Q: What does DFT-r2SCAN give for NaLiIn2O4 in I-4 (remark: doubtful: two programs disagree under PBEsol)?
A: The c is 9.681 Å.

Task: estimate the DFT-PBEsol result for AsMgTe in Pmn21, #31.
Answer: theoretical energy gap 0.00 eV

Q: What does SG4 give for Cs2Rb2OAt2 in I4/mmm (remark: doubtful)?
A: The total (electronic + ionic) dielectric constant is 7.9.

Q: What does BEEF-vdW give for ordered Zr0.5Ti2.5ZnIn2 in I4mm, #107?
A: The ΔE_f is -0.14 eV atom⁻¹.

Q: What does HISS give for C3Ga4 in R-3m, #166 (+1.6% biaxial strain parallel to (0001))?
A: The atomic volume is 12.4 Å³ per atom.

Q: What does LAK give for CaCoO8S2 in C2/m, #12?
A: The magnetic moment per atom is 0.25 μB/atom.

Q: What does TPSS give for TiZrV2N4 in P3m1 (on the lattice of TiNbV2N4)?
A: The N(E) within ~0.2 eV of E_F is 0.539 states/eV per atom.

Q: What does CHGNet 0.3.0 (machine-learned potential) give for La2O5Pd2 in P42/m, #84 ([001]–[110] shear strain: +4.5%)?
A: The E_strain is 1.255 meV atom⁻¹ and the shear component of the stress tensor is 0.688 GPa.

Q: What does DFT-r2SCAN give for AgC2K in P4/mmm, #123?
A: The calculated density is 2.965 g/cm3, the mean nearest-neighbour distance is 1.895 Å and the average distance between Ag and its 2 nearest neighbours is 2.028 Å.

Q: What does MS-PBEl give for Hf3In in Pm-3n (on the lattice of Ta3In)?
A: The N(E) within ~0.2 eV of E_F is 0.822 states/eV per atom.

Q: What does PBE0 give for CaPtAs2O8 in C2/m?
A: The atomic volume is 13.1 Å³ per atom.

Task: estimate the PET-OMat-S (machine-learned potential) result for Au2CSc2 in R-3m, #166.
Answer: single-crystal elastic constant C44 45.76 GPa, Poisson's ratio (Hill) 0.322, polycrystalline longitudinal elastic wave velocity v_l 4.057 km/s, polycrystalline shear wave velocity 2.081 km/s and Debye temperature (elastic) 267.6 K

Q: What does DFT-PBEsol give for In5Ga2N7 in I-4m2?
A: The atomic volume is 14.2 Å³ per atom.

Q: What does DFT-HSE06 give for Ag2HgSSnTe3 in Cm, #8 (pressure: 4 GPa)?
A: The theoretical lowest direct bandgap is 0.888 eV.

Q: What does DFT-PBEsol give for ordered Mg0.5Hg0.5S0.75Se0.25 in P3m1, #156?
A: The atomic volume is 24.8 Å³ per atom.

Q: What does r2SCAN+SOC give for AgMgRhH6 in F-43m?
A: The atomic volume is 8.6 Å³ per atom.